{"compound": "4H-SiC", "space_group": "P63mc", "system": "-3% biaxial strain in the (0001) plane", "method": "PET-OMAD-S+D3(BJ) (machine-learned potential)", "strain energy [meV/atom]": 35.59, "direction-averaged in-plane stress σ_ip (positive for tension) [GPa]": -19.65}
{"compound": "PtNi₃Ge₄", "space_group": "Pmc2₁", "method": "DFT (LDA)", "longest Ge–X distance (X = first-shell neighbor) [angstrom]": 2.941}
{"compound": "Hf₂ZrSnS₈", "space_group": "I4̄2m", "method": "MACE-MPA-0+D3(BJ) (machine-learned potential)", "remark": "doubtful: the cell is unstable against strain in DFT", "compression modulus [GPa]": 105}
{"compound": "HgZnSe₂", "space_group": "R3m", "method": "MACE-MPA-0+D3(BJ) (machine-learned potential)", "average volume per atom [A^3/atom]": 26}